LAK on r²SCAN geometries gives an O atom (bonded to 2 In, 1 Ga and 1 Zn; to 1 In, 1 Ga and 1 Zn without the defect; 2.90 Å from the defect) at interstitial H (charge +1; as a hydroxyl; nearest metals In at 2.5 Å, Zn at 2.5 Å, Zn at 2.5 Å, Ga at 2.7 Å and Ga at 3.0 Å) in In-Ga-Zn oxide (amorphous, 3:1:2 metal atomic ratio) (remark: such values missed their lab check; a learned potential made the glass) a ¹⁷O C_Q of 2.69 MHz.
PBEsol ΔSCF on HSE06 geometries predicts that an O atom (bonded to 2 Si at 1.67 to 1.81 Å and 1 Al at 1.89 Å; 4.6 Å from the defect's centre; 0.5 Å into the amorphous Al2O3 from the interface) at an O vacancy (charge +2; 1.7 Å into the amorphous SiO2 from the interface) in a stack of a-Al2O3/a-SiO2 stack (remark: atoms' shifts narrowly missed their lab check; one small model of the interface; atoms move off their sites; not converged with the cell's size) has an O 1s XPS peak shift toward higher binding energy from the average position inside the amorphous Al2O3 before the defect is introduced of 3.09 eV, an initial-state term of the O 1s XPS chemical shift, measured from the mean peak position within the amorphous Al2O3 layer of the model without the defect of 2.92 eV and a final-state contribution to the O 1s core-level shift relative to the mean line inside defect-free amorphous Al2O3 of 0.17 eV.
GGA-PBEsol predicts that ZrGe2 (Cmcm) (r2SCAN structure, axes c < a < b) has a Sharvin conductance per unit area through the (001) plane of 0.364 ×10¹⁵ S/m², a Sharvin conductance per unit area through the (100) plane of 0.356 ×10¹⁵ S/m², a Sharvin conductance per unit area through the (010) plane of 0.177 ×10¹⁵ S/m², a Sharvin conductance per unit area through the (110) plane of 0.349 ×10¹⁵ S/m², a Sharvin conductance per unit area through the (101) plane of 0.340 ×10¹⁵ S/m² and a Sharvin conductance per unit area through the (011) plane of 0.357 ×10¹⁵ S/m².
r²SCAN gives polar orthorhombic (Pca2_1) HfO2, La on 6.25% of cation sites, compensating O vacancies on 1.56% of O sites, uncompensated O vacancies on 3.12% of O sites (zero external stress, random alloy modelled by one Hf30La2O61 SQS) (remark: not checked against measurements) an a of 5.269 Å, a unit-cell edge b of 5.046 Å and a unit-cell edge c of 5.093 Å.
r²SCAN predicts that interstitial H (H_i) diffusion in Au (No. 225) (path: the lowest for long-range travel) (remark: the same calculation in PBEsol missed its lab check) has an activation volume for migration (positive when the barrier increases with pressure) of -0.4 Å3, a rate of change of the diffusion barrier with equibiaxial tensile strain in the (111) plane of 2 meV/%, a minimum strain derivative of the migration barrier over orientations, uniaxial stress along [100] (tensile strain positive) of -2 meV/% and a largest (most positive) strain coefficient of the migration energy among orientations, under uniaxial tension along [100] of 5 meV/%.
r²SCAN+rVV10 on rescaled rev-vdW-DF2 geometries predicts that inward diffusion of H at the Ru(0001) surface (the most weakly bound atom of an adsorbed layer of 15.7 H atoms/nm² (9 per cell), with the others left on the surface, from its most stable site on the surface to that up to 2.15 Å deep) (remark: not checked against measurements) has an overall barrier height excluding zero-point energy of 0.98 eV.
RPBE-D3//r²SCAN+rVV10 predicts that α-cristobalite SiO2(101) with 4.9 Si-CH3 per nm² and adsorbed GeH4 (molecular adsorption, coverage 0.61 nm⁻²) (remark: not checked against measurements) has a binding energy to the surface (negative if bound) of -0.19 eV.
r²SCAN predicts that an In atom (bonded to 5 O at 2.10 to 2.20 Å) in melt-quenched amorphous InGaZnO4 (quench rate 3 K/ps) (defect-free, melt-quenched sample 5) (remark: such values missed their lab check, which had only other elements; a learned potential made the glass) has a ¹¹⁵In C_Q of -131 MHz and a quadrupolar asymmetry of 0.56.
LC-ωPBE gives a (Si2Ga)≡N• dangling bond near the Si3N4/polar GaN interfaces (1.1 Å into the amorphous Si3N4 from interface 1, the Ga face, (0001), of GaN against Si3N4, total charge 0, reaction: N• + H2 → N-H + H) (remark: one path at one site in one model; the released atom ends up bonded, not free; an end point may not be fully relaxed; not checked against measurements) an IS energy referenced to the separated reactants, neutral dangling bond and gas-phase H2 of 1.88 eV and a ΔE_rxn (separated reactants → separated products) of 0.13 eV.
transition-state theory on r²SCAN+rVV10 predicts that the reaction H* + H* → H2(g) (recombinative desorption) at neighbouring atoms of two dimers in one row (Si-H and Si-H) on otherwise clean Si(001)-2×1, strained by +3.0% in its plane (2.51 nm² cell) (remark: this method missed its lab check on barriers; a bare dimer is flat rather than buckled in some state; on this stretched face a flat dimer may be lower) has a log₁₀ of the first-order rate constant for barrier crossing at 400 °C, in s⁻¹ of -2.7, a log₁₀ of the first-order rate constant for barrier crossing at 600 °C, in s⁻¹ of 1.1, a log₁₀ of the first-order rate constant for barrier crossing at 800 °C, in s⁻¹ of 3.5 and a log₁₀ of the first-order rate constant for barrier crossing at 1000 °C, in s⁻¹ of 5.2.
dielectric-dependent range-separated hybrid r²SCAN gives In_N defect in a freestanding h-BN monolayer (remark: the conduction band edge is a weakly bound state; such values missed their lab check) an E_c − ε(+/0) of 4.73 eV and an E_c − ε(0/-) of 1.71 eV.
optB88-vdW//rev-vdW-DF2 gives *OOH → *OH + *O over Ir(111) (remark: the same calculation in rev-vdW-DF2 missed its lab check; no saddle was found on the path) a proposed-path barrier height above the adsorbed initial state of 0.00 eV.